DFT results

Task: estimate the r2SCAN+rVV10 result for a free-standing (111) slab of monoclinic (P21/c) ZrO₂ with 2 cation layers (bare surfaces) (remark: not checked against measurements).
Answer: d_1,2 (cation layers numbered from the surface, mean of both surfaces) 2.801 Å

Q: What does r2SCAN+rVV10 give for a free-standing (100) slab of monoclinic (P21/c) Hf₀.₅Zr₀.₅O₂ with 6 cation layers (layered Hf/Zr ordering, 1 adsorbed H₂O per face, 27 Å² surface cell) (remark: not checked against measurements)?
A: The d_1,2 (cation layers numbered from the surface, mean of both surfaces) is 2.255 Å, the d_2,3 (cation layers numbered from the surface, mean of both surfaces) is 2.793 Å and the d_3,4 (cation layers numbered from the surface, mean of both surfaces) is 2.246 Å.

Task: estimate the r2SCAN+rVV10 result for a freestanding HfO₂ membrane with (011) faces and 8 cation layers, derived from the polar oIII polymorph (Pca2_1) (polar axis ∥ c, surface O-to-F exchange (2 F per O) at a coverage of 3 exchanged O per 37 Å² on each face) (remark: not checked against measurements).
Answer: d_1,2 (cation layers numbered from the P+ surface) 1.793 Å, d_2,3 (cation layers numbered from the P+ surface) 1.894 Å, d_3,4 (cation layers numbered from the P+ surface) 1.710 Å, d_4,5 (cation layers numbered from the P+ surface) 1.914 Å, d_5,6 (cation layers numbered from the P+ surface) 1.656 Å and d_6,7 (cation layers numbered from the P+ surface) 1.991 Å

Q: What does r2SCAN+rVV10 give for the 2-cation-layer free-standing (0001) slab of hexagonal wurtzite ZnO (P63mc) (OH⁻/H⁺ adsorbed on the positive/negative polar surface, 2 of each per 2×2 supercell of area 36 Å²) (remark: not checked against measurements)?
A: The d_1,2 (cation layers numbered from the P+ surface) is 2.617 Å.

Task: estimate the r2SCAN+rVV10 result for a substrate-free TiO₂ film (tetragonal rutile, P42/mnm) with (110) orientation and 4 layers of cations (2×1 supercell, 1 NH₃ adsorbed on each surface per 38 Å² cell) (remark: not checked against measurements).
Answer: d_1,2 (cation layers numbered from the surface, mean of both surfaces) 3.252 Å and d_2,3 (cation layers numbered from the surface, mean of both surfaces) 3.334 Å

Q: What does r2SCAN+rVV10 give for a free-standing (001) film of 6 cation layers cut from β (C2/m) Ga2O3 (indexed on a 12.2 × 3.0 × 5.8 Å cell, 2×1 cell, with 2 × (O replaced by NH) on each face per 37 Å² cell) (remark: not checked against measurements)?
A: The d_1,2 (cation layers numbered from the surface, mean of both surfaces) is 2.848 Å, the d_2,3 (cation layers numbered from the surface, mean of both surfaces) is 2.912 Å and the d_3,4 (cation layers numbered from the surface, mean of both surfaces) is 2.711 Å.